First-principles data

Formula & System & Theory & in-plane lateral strain [%] \\
\hline
GaIn₂Se₂S & two-dimensional structure, uniaxially strained by -0.75% along a shortest lattice vector & DFT (PBEsol) & 0.207 \\